| crystal | system | method | remark | result |
|---|---|---|---|---|
| C_O + H near the interface of amorphous HfO2 on amorphous InGa3Zn2O8 | 1.9 Å into the amorphous InGa3Zn2O8 from interface 1 | HISS | one site in one model; one charge is only metastable; the passivant doesn't stay bonded at the defect; includes a wider rearrangement of the stack; its depth differs with its charge; the same calculation in HSE06 missed its lab check | (+5/+4) charge transition level above the VBM of amorphous InGa3Zn2O8 5.93 eV |
| W_Ga defect near the interface between amorphous Al2O3 and the amorphous InGa3Zn2O8 beneath it | 6.4 Å into the amorphous InGa3Zn2O8 from interface 1 | HISS | one site in one model; the glass itself may hold the carrier; includes a wider rearrangement of the stack; an unsure charge correction | (+3/+2) charge transition level above the VBM of amorphous InGa3Zn2O8 2.98 eV |